Computed values

rev-vdW-DF2 run on a 5-atom Sb cluster on bare Si(100), with buckled dimers (p(2×2)), unreacted with the surface (remark: the same calculation in r2SCAN+rVV10 missed its lab check) finished: energy of the non-flat (heaped or upright) geometry referenced to the flat-lying geometry = 0.43 eV
HSE06 on r2SCAN geometries run on P-doped InGaZnO4 (R3m, 11.1% of Zn sites substituted, 1.4×10²¹ cm⁻³), crystalline, separate Ga and Zn layers, periodic dopants (q = 0, site sym. m), undoped r2SCAN cell, w/o SOC (remark: this method missed its lab check; the host is distorted throughout the cell; another form is close in energy, and other methods may prefer it) finished: calculated band gap change of the undoped host at the same electron concentration in a jellium background = -0.130 eV, optical bandgap increase of the undoped host with as many excess electrons in a homogeneous neutralizing background = 1.257 eV, optical effective mass of the undoped host with the same number of electrons added in a jellium background = 0.443 m₀, bare plasma frequency ω_p of the dopant-free host with equally many electrons in jellium = 2.06 eV
r2SCAN + transition-state theory with a kT/h prefactor run on threefold-coordinated Ga atom with one dangling bond and three N neighbours, near the interface between SiO2 and the polar faces of GaN, 0.7 Å into the GaN from interface 1, the Ga face, (0001), of GaN against SiO2, total charge 0, reaction: among the atoms of Ga-F + H2O, a step that breaks Ga-F, Ga-O and Ga-O and forms Ga-O, Ga-O and Ga-F (remark: one path at one site in one model; a more direct path may be much lower; not checked against measurements) finished: log₁₀(k_f / s⁻¹) at 125 °C = 10.4, log₁₀(k_f / s⁻¹) at 400 °C = 11.6, decimal log of the backward reaction rate in 1/s at 125 °C = -8.1, decimal log of the backward reaction rate in 1/s at 400 °C = 0.7
r2SCAN ΔSCF on r2SCAN+rVV10 geometries run on clean (001)-oriented monoclinic HfO2 surface, Cl atom (bonded to Si, and to Hf of the surface) of intact adsorbed Si2Cl6, surface coverage 0.95 nm⁻² (remark: its lab check passed, but had no case like this; the surface is metastable, as it has a lower form; at best metastable, as a reacted form is lower) finished: Cl 2p3/2 BE (vs. E_vac of the adsorbate-free surface, one-point calibration to experiment) = 205.22 eV